CuAuAgIn (F-43m)
functional: r2SCAN meta-GGA
mass density: 11.83 g/cc
avg. NN distance rNN: 2.803 Å
cell length a: 6.473 Å
mean bond length between the Cu site and its 8 nearest neighbours: 2.803 Å

tetragonal CsLaPb₂O₆ (P4/mmm)
functional: r2SCAN meta-GGA
electronic density of states near the Fermi level (within about 0.2 eV): 0.217 states/eV per atom

rhombohedral Ga₃Al₂P₄As (R3m), +1.5% biaxial strain in the (0001) plane, other dimensions held
functional: DFT (PBEsol)
orientationally averaged effective hole mass (harmonic average): 0.223 m_e
E_strain: 5.578 meV per atom
mean biaxial stress (tension positive): 2.905 GPa

monoclinic Pb₇STe₆ (C2/m)
functional: SevenNet-0 (machine-learned potential)
formation energy per atom: -0.44 eV/atom